With r²SCAN, we obtain for Mg6Pd5Sb (Immm) a field gradient Vzz (Sb) of 7.66 ×10²¹ V/m², a field gradient's asymmetry (Sb) of 0.47, a quadrupole coupling size (Sb) of 101 MHz and a highest NQR line (Sb) of 29.0 MHz.
Calculations on Ca₅AuGa₄ (P4/mmm) with r²SCAN yield an elastic constant (C11) of 67.8 GPa, an elastic constant (C12) of 33.5 GPa, an elastic constant (C13) of 33.3 GPa, an elastic constant (C33) of 66.3 GPa, an elastic constant (C44) of 39.9 GPa and an elastic constant (C66) of 40.9 GPa.
With r²SCAN, we obtain for K7(O2)6Cl (R-3) a formation energy of -1.0 eV per atom.
Calculations on BaCu₆Si₂ (P4/mmm) with r²SCAN yield a nearest neighbours (Cu–Si) of 2.33 Å, a nearest neighbours (Cu–Cu) of 2.50 Å and a nearest neighbours (Ba–Si) of 3.48 Å.
Calculations on CaNbRu (P4/nmm) with r²SCAN yield a colour CIELAB (L*) of 74, a colour CIELAB (a*) of 0.00, a colour CIELAB (b*) of 6 and a colour CIELAB (C*) of 6.
With r2SCAN+rVV10, we obtain for Rb₂PtI₄Br₂ (I4/mmm) a distance to the next valence band of 0.31 eV.
Calculations on CoGaWO₆ (P4₂nm) with r2SCAN+U yield a mean Bader charge (Co) of 1.60 e, a mean Bader charge (Ga) of 2.06 e, a mean Bader charge (W) of 3.25 e and a mean Bader charge (O) of -1.15 e.
With HSE06, we obtain for NaTmBr₄ (P2/m) (remark: 4f levels left out) a calculated least direct gap of 4.54 eV.
With r²SCAN, we obtain for Mg₂Ir₂Zn₃ (C2/m) a resistivity times mean free path along worst axis of 24.7 ×10⁻¹⁶ Ω m².
With r²SCAN, we obtain for HfRhIrSn (I4̄m2) a reflectance (450 nm) of 53 %, a reflectance (550 nm) of 52 %, a reflectance (633 nm) of 53 % and a reflectance (650 nm) of 53 %.
With r2SCAN+U, we obtain for LiW₆CCl₁₈ (P1) an electron density of states mass of 7.7 m_e, an effective density of conduction states at 300 K of 5.3e+20 per cm³, a distance to the next conduction band of its spin of 0.00 eV, a distance to the conduction bottom of the other spin of 0.01 eV, a hole mass of 37 m_e and a hole density of states mass of 8.7 m_e.
With r2SCAN+rVV10, we obtain for Ba5As3H (P63/mcm) a nearest neighbours (Ba–H) of 3.01 Å and a nearest neighbours (Ba–As) of 3.25 Å.
Calculations on PtZn₅ (P6̄2m) with r²SCAN yield a plasma frequency of 7.61 eV, a rms Fermi velocity of 11.3 ×10⁵ m/s, a resistivity times mean free path of 9.79 ×10⁻¹⁶ Ω m², a lowest plasma frequency of 7.15 eV, a highest plasma frequency of 8.46 eV and a resistivity times mean free path along best axis of 8.17 ×10⁻¹⁶ Ω m².
Calculations on TbCr₆Ge₆ (Amm2) with r²SCAN yield a volume of 16 Å³ per atom.
Calculations on Rb₂LaHgF₈ (P1̄) with r²SCAN yield an other spins edge below the valence band top of 0.29 eV and an other spins edge above the conduction band bottom of 3.68 eV.
Calculations on NiSnF6 (C2/m) with HSE06 yield a calculated band gap of 5.4 eV.
Calculations on Y₅Hf₃N₈ (R3̄m) with r²SCAN yield a reflectance (450 nm) of 12 %, a reflectance (550 nm) of 6 %, a reflectance (633 nm) of 74 % and a reflectance (650 nm) of 78 %.
With r2SCAN shifted to the HSE06 gap, we obtain for AgZnPO4 (I-4) an onset of direct absorption at 1 per μm of 4.55 eV, a calculated onset above band gap of 0.77 eV, an onset of direct absorption at 10 per μm of 6.60 eV, a direct absorption at 589 nm of 0.00 per μm and an efficiency of an ideal solar cell 0.5 μm thick by direct absorption of 0.0 %.
Calculations on In₂Rh₂O₇ (Fd3̄m) with r²SCAN yield a volume of 11 Å³ per atom.
Calculations on hydromagnesite (Mg₅(CO₃)₄(OH)₂·4H₂O) with r2SCAN+rVV10 yield a distance to the next valence band of 0.00 eV.
Calculations on Ta2NiAs (Amm2) with r²SCAN yield a states at the Fermi level of 0.43 per eV per atom.
Calculations on Li₂Ba₄Cd₃As₆ (Cmcm) with r2SCAN+rVV10 yield a distance to the next valence band of 0.00 eV.
With r²SCAN, we obtain for RbKCO₃ (C2/c) a volume of 16 Å³ per atom.
Calculations on Tl₅PSe₄Cl₂ (Amm2) with r2SCAN+rVV10 yield a mean Bader basin volume (Tl) of 32.0 Å³, a mean Bader basin volume (P) of 14.9 Å³, a mean Bader basin volume (Se) of 31.4 Å³ and a mean Bader basin volume (Cl) of 30.2 Å³.
Calculations on Fe₂Ni₅Pd₂ (C2/m) with r²SCAN yield a formation energy of -0.1 eV per atom.
Calculations on Zr₂TaGa₂ (P4/mbm) with r²SCAN yield a plasma frequency of 2.92 eV, a rms Fermi velocity of 3.02 ×10⁵ m/s, a resistivity times mean free path of 18.6 ×10⁻¹⁶ Ω m², a lowest plasma frequency of 2.87 eV, a highest plasma frequency of 3.01 eV and a resistivity times mean free path along best axis of 17.6 ×10⁻¹⁶ Ω m².
Calculations on Ta₂PtTe₆ (C2/m) with r2SCAN+rVV10 yield an elastic constant (C11) of 48.3 GPa, an elastic constant (C12) of 30.9 GPa, an elastic constant (C13) of 41.0 GPa, an elastic constant (C22) of 56.5 GPa, an elastic constant (C23) of 32.0 GPa and an elastic constant (C33) of 56.2 GPa.
Calculations on HoCo₁₂B₆ (R3̄m) with r²SCAN yield a mean Bader basin volume (Ho) of 15.2 Å³, a mean Bader basin volume (Co) of 10.3 Å³ and a mean Bader basin volume (B) of 7.7 Å³.
With r²SCAN, we obtain for VRh₂Pt (P4/mmm) a resistivity times mean free path along worst axis of 9.09 ×10⁻¹⁶ Ω m².
Calculations on BaSrZn2O2Se2 (P3m1) with r²SCAN yield a quadrupole coupling size (Sr) of 72.3 MHz and a highest NQR line (Sr) of 12.1 MHz.
With r²SCAN, we obtain for TaW₇ (R3̄m) an absorption of a small sphere in water (400 to 700 nm) of 11 μm²/μm³ and an absorption of a small sphere in water (700 to 1350 nm) of 4.7 μm²/μm³.
Calculations on Y₂Ru₂Sn (C2/c) with r²SCAN yield a states at the Fermi level per eV per atom of its element (Y 4d) of 0.22, a states at the Fermi level per eV per atom of its element (Ru 4d) of 0.25, a states at the Fermi level per eV per atom of its element (Sn 5s) of 0.023 and a states at the Fermi level per eV per atom of its element (Sn 5p) of 0.19.